First-principles data

At the HSE06 level, the Ba(Hf)–Nb(Hf) complex in monoclinic HfO2 [P21/c] (charge -2, spin 1/2, about C1 symmetry, nucleus: Hf with 7 O at 2.05 to 2.25 Å, 3.49 Å from the atom with the most spin) (remark: hardly checked against measurements for such a metal; the isotropic part lacks core polarization) shows a principal component of A(¹⁷⁷Hf) with the smallest absolute value of 6.75 MHz, a ¹⁷⁷Hf A-tensor eigenvalue of intermediate magnitude of 7.23 MHz and a ¹⁷⁷Hf principal hyperfine coupling constant (largest in magnitude) of 7.89 MHz. At the HSE06 level, the Sr(Hf)–Y(Hf) complex in HfZrO4 [Pc] (polar orthorhombic phase, Hf and Zr in alternate (001) planes, charge 0, spin 1/2, about C1 symmetry, nucleus: Hf with 7 O at 1.96 to 2.25 Å, 3.14 Å from the atom with the most spin) (remark: a lower, rearranged state exists; the isotropic part lacks core polarization) shows a principal component of A(¹⁷⁷Hf) with the smallest absolute value of -5.30 MHz, a ¹⁷⁷Hf A-tensor eigenvalue of intermediate magnitude of -5.37 MHz and a ¹⁷⁷Hf principal hyperfine coupling constant (largest in magnitude) of -5.75 MHz. At the HSE06 level, the B(Si)–Y(Hf) complex in hafnon (HfSiO4) (charge -1, spin 1/2, about Cs symmetry, nucleus: Hf with 8 O at 2.10 to 2.26 Å, 4.19 Å from the atom with the most spin) (remark: the isotropic part lacks core polarization) shows a principal component of A(¹⁷⁷Hf) with the smallest absolute value of 21.4 MHz, a ¹⁷⁷Hf A-tensor eigenvalue of intermediate magnitude of 21.4 MHz and a ¹⁷⁷Hf principal hyperfine coupling constant (largest in magnitude) of 35.4 MHz.